First-principles data

compound; symmetry; case; functional; result
ZrV2SnSe8; P-3m1; spins ferromagnetic; r2SCAN+D3(BJ); "density of states within about 0.4 eV of the Fermi level 0.432 states/eV per atom; spin polarisation near the Fermi level 71.68 %; largest spin moment on one atom 1.494 μB"
intermetallic Ca₂LaIn₉; No. 139; I4/mmm atomic arrangement with 67% mixed pairs; r²SCAN; "density of states within about 0.4 eV of the Fermi level 0.490 states/eV per atom; energy relative to the P4/mmm order 4.167 meV/atom"
ordered LiSn₁.₅Ge₀.₅Te₃; No. 12; -; GGA-PBEsol; density of states within about 0.4 eV of the Fermi level 0.346 states/eV per atom
Cu2ZnGeTe4; Ama2; -; r²SCAN; "density of states within about 0.4 eV of the Fermi level 0.347 states/eV per atom; energy relative to the I-4 order 56.99 meV/atom"
PbSi5; Fmm2; -; r²SCAN; density of states within about 0.4 eV of the Fermi level 0.093 states/eV per atom
intermetallic Au₄Ag₃CdIn; No. 2; P1̄ atomic arrangement with 100% mixed pairs; r²SCAN; "density of states within about 0.4 eV of the Fermi level 0.272 states/eV per atom; energy relative to the Cm order -1.351 meV/atom"
calcium copper phosphide (CaCuP); No. 38; -; EV93; density of states within about 0.4 eV of the Fermi level 0.246 states/eV per atom
manganese gold selenide (MnAuSe₄); No. 10; up-up-down spin configuration; r²SCAN; "density of states within about 0.4 eV of the Fermi level 0.361 states/eV per atom; spin polarisation near the Fermi level 11.54 %; largest spin moment on one atom 3.968 μB"